DFT results

cubic CuNi₄Ta [F-43m, no. 216], Pd_Ni defect, site fraction 1/16
functional: r2SCAN+rVV10
average DOS within approximately ±0.4 eV of the Fermi level: 0.677 states/eV per atom

monoclinic Al₅Pt₁₁ [P2/m, no. 10], Zn_Pt defect (site 1 of 7), site fraction 1/22
functional: r2SCAN
average DOS within approximately ±0.4 eV of the Fermi level: 0.238 states/eV per atom

Ta2PdS6 [C2/m]
functional: r2SCAN+rVV10
average DOS within approximately ±0.4 eV of the Fermi level: 0.098 states/eV per atom

tetragonal Ga₃PtMg [I4mm, no. 107]
functional: r2SCAN+SOC
average DOS within approximately ±0.4 eV of the Fermi level: 0.317 states/eV per atom

tetragonal Mn₄NbP₂ [P4₂/mnm, no. 136], (0 0 1) slab, t_film = 7.2 Å
functional: PBEsol
average DOS within approximately ±0.4 eV of the Fermi level: 1.137 states/eV per atom

tetragonal ZnMgSrGe₂ [I-4m2, no. 119], v_Mg (q = 0) defect, periodic cell with 25 atoms
functional: optB88-vdW
average DOS within approximately ±0.4 eV of the Fermi level: 0.270 states/eV per atom

Ti [C2/m], Sc substituting for Ti (site 1 of 2), 1 in 36
functional: PBEsol
average DOS within approximately ±0.4 eV of the Fermi level: 1.429 states/eV per atom

tetragonal Al₂Cu₂NiPtTi₂ [P-4m2, no. 115], W_Ti defect, site fraction 1/8
functional: PBEsol
average DOS within approximately ±0.4 eV of the Fermi level: 0.394 states/eV per atom

Ruddlesden–Popper V₂Sr₃O₇, As_O defect (site 2 of 3), site fraction 1/28
functional: PBEsol
average DOS within approximately ±0.4 eV of the Fermi level: 0.322 states/eV per atom
electron spin polarization in an energy window around EF: 10.86 %
net magnetic moment of the simulation cell (spin only): 1.635 μ_B
largest atomic spin magnetic moment: 0.530 μ_B

hexagonal Hf₅Ge₃ [P6₃/mcm, no. 193], Ta_Hf defect (15-fold site), site fraction 1/20
functional: HISS
average DOS within approximately ±0.4 eV of the Fermi level: 0.390 states/eV per atom

monoclinic Co₄Hf₂ScSi₄ [C2/m, no. 12], Sc_Hf (q = 0) defect, periodic cell with 33 atoms
functional: HSE06
average DOS within approximately ±0.4 eV of the Fermi level: 0.407 states/eV per atom

HfAuCu4 [F-43m]
functional: r2SCAN+SOC
average DOS within approximately ±0.4 eV of the Fermi level: 0.415 states/eV per atom